{"formula": "Ba3Cr2WO9", "sg": "P63/mmc", "case": "(10-10) surface, ending in 2 O over Ba2Cr2O2, from the bulk band edges", "xc": "hybrid DFT (HSE06)", "conduction band minimum below the vacuum level [eV]": 1.94}
{"formula": "β-YPS (111)", "case": "O-terminated, with YO beneath, from the bulk band edges", "xc": "hybrid DFT (HSE06)", "conduction band minimum below the vacuum level [eV]": 0.80}
{"formula": "ordered PbZr0.5Ti0.5O3", "sg": "R3m", "case": "interstitial Ni atom", "xc": "r2SCAN with HSE06 band edges", "remark": "further charges may be stable", "(+/0) thermodynamic transition level above the valence band edge [eV]": 3.15, "donor ionization energy (+/0) [eV]": 0.73}
{"formula": "CoSb2", "sg": "Pnnm", "case": "(101) surface, ending in Sb over Co", "xc": "DFT (r2SCAN)", "surface energy per unit area [J/m^2]": 0.88}